crystal & system & theory & remark & log10 of the equilibrium fractional coverage of the molecular (non-dissociated) precursor state at 250 °C, ignoring its reactions \\
\hline
bare W(110) & (cyclopentadienyl)tris(dimethylamido)hafnium adsorbed on a full inhibitor layer of pyridine (bound by pyridine → C5H4N* + ½ H2; 4.7 per nm²), 1.48 nm² cell, gas at 10 Pa & transition-state theory on optB88-vdW//r2SCAN+rVV10 & not checked against measurements; with estimated vibrations & -7.7 \\
TiN(100) (clean surface) & WF6 adsorbed, 1.16 nm² cell, gas at 10 Pa & transition-state theory on rev-vdW-DF2//r2SCAN+rVV10 & not checked against measurements & 0.0 \\
a-Si$_3$N$_4$ slab terminated by NH$_2$ (4.3 nm⁻²) and NH (4.3 nm⁻²) & RuO4 adsorbed on a full inhibitor layer of butanoic acid (bound by nPrCOOH + NH2* → C4H7O2* + NH3; 4.3 per nm²), 1.16 nm² cell, gas at 10 Pa & transition-state theory on HSE06-D3(BJ)//r2SCAN+rVV10 & not checked against measurements; one patch of a glass that a learned potential made; the slab has a lower form; with estimated vibrations & -7.0 \\
methyl-terminated amorphous SiO$_2$ with residual OH (2.8 Si-CH$_3$ and 1.4 OH per nm²), a model of SiOCH & bis(ethylcyclopentadienyl)ruthenium adsorbed on a full inhibitor layer of tris(dimethylamino)(methyl)silane (bound by SiMe(NMe2)3 + H* → SiC5H15N2* + C2H7N; 0.7 per nm²), 1.45 nm² cell, gas at 10 Pa & transition-state theory on r2SCAN+rVV10 & not checked against measurements; one patch of a glass that a learned potential made; the slab may have a lower form; with estimated vibrations & -8.4 \\